First-principles data

Within rigid-ion Morse (force field), Sn3Si2GeO12 [P2] is found to have a Voigt–Reuss–Hill shear modulus of 10.60 GPa, a polycrystalline Young's modulus (Hill) of 26.76 GPa, a highest Γ-point phonon frequency of the simulation cell of 1016 cm⁻¹, a Hill-averaged Poisson ratio of 0.263, a longitudinal wave velocity of the polycrystalline aggregate of 3.015 km/s and a polycrystalline transverse sound velocity of 1.711 km/s.

Ga replacing Si (Ga(Si)) in A15 Cr3Si (25% Ga) was studied in revPBE+SOC, where its DOS within ~0.4 eV of EF equals 0.709 states/eV per atom.

Ga2In2NAs3 [Pm] was studied in DFT (PBEsol), where its a equals 6.529 Å, its b-axis lattice constant equals 3.867 Å, its unit-cell edge length c equals 6.895 Å and its β (conventional cell) equals 91.09 degrees.

Within HSE06@PBE, the (11-20) HfLi2F6 surface [P-31m] (10.1 Å film) is found to have an ionization energy of 9.42 eV.

Within DFT (PBEsol), HfGe2Si3N8 [Pm] is found to have a static dielectric constant ε0 of 11.5.

Within PET-MAD-S 1.6 (machine-learned potential), Ti7HfSi8 [Pm] is found to have a Voigt–Reuss–Hill shear modulus of 94.61 GPa, a polycrystalline Young's modulus (Hill) of 231.2 GPa and a Hill-averaged Poisson ratio of 0.222.

Within DFT-LDA, a neutral Sc vacancy (V(Sc)) (site 1 of 2) in SnPbSc2O6 [R3] (30-atom cell, from the pure elements) (remark: doubtful: it includes the strain energy of another functional's geometry) is found to have an E_f of 10.11 eV.

Within PBE+D3(BJ), W5S6Se4 [Cm] is found to have a calculated E_gap of 0.92 eV.

Within PW91, SrBaO2 [P4/mmm] (remark: doubtful: it includes the strain energy of another functional's geometry) is found to have an alloy formation enthalpy from the Fm-3m parent compounds BaO and SrO of 45.85 meV atom⁻¹.

Mg2H2O3 [P-3m1] was studied in rev-vdW-DF2, where its volume per atom equals 8.6 Å3/atom.

Within DFT-LDA, a sheet of NbS2 [P6_3/mmc] (1 layer) is found to have a work function of 6.34 eV.

Within DFT (PBEsol), a neutral Zr vacancy (V(Zr)) in monoclinic ZrO2 (24-atom cell) is found to have a net magnetic moment of the simulation cell (spin only) of 4 μ_B and a maximum local spin moment of 0.634 μ_B.

The (010) surface of Sb4SeTe5 [C2/m] (8.5 Å film) was studied in MS2, where its ionization energy equals 4.86 eV.

Within hybrid DFT (HSE06), the (11-20) ZnBeO2 surface [P3m1] (4.5 Å film) is found to have a calculated minimum direct band gap of 4.317 eV.

Within rev-vdW-DF2, a neutral Ga vacancy in Sc3GaN4 [P4/mmm] (32-atom cell) is found to have a calculated widest DOS gap near the Fermi level EF of 0.335 eV and a calculated ε(lowest unoccupied) − ε(highest occupied) of 0.000 eV.

the (010) Zn2BaAs2 surface [Pnma] (8.4 Å film) was studied in hybrid DFT (HSE06), where its ionization energy equals 4.01 eV.